| formula | system | method | remark | initial-state part of the Mn 2p3/2 shift (relative to Mn bonded to 8 C in gaseous Mn(MeCp)(CO)3) [eV] |
|---|---|---|---|---|
| H–Si(100)(2×1) with one Si–H bond per dimer atom | Mn atom (in C7H9Mn; bonded to 5 C, and to Si of the surface) of the adsorbed product of the step Si-H* + Mn(EtCp)2 → Si-Mn(EtCp)* + EtCpH, surface coverage 0.85 nm⁻² | r2SCAN ΔSCF on r2SCAN+rVV10 geometries | not checked against measurements; the free molecule's spin state is unsure; the product may have lower forms; about the mean of a spin-split line; less sure for a transition metal in a compound | 0.17 |